1. SiO2 on Si(001), Si atom (bonded to 3 O at 1.62 to 1.63 Å and 1 Si at 2.48 Å; 1.2 Å from the defect's centre; 4.9 Å into the amorphous SiO2 from the interface) at an O vacancy (charge 0; 3.9 Å into the amorphous SiO2 from the interface) in a stack: HSE06 ΔSCF (remark: atoms' shifts narrowly missed their lab check; one small model of the interface; the frozen core made Si's shifts 12% too large in test molecules) defect-induced shift in the Si 2p binding energy of the same atom -0.59 eV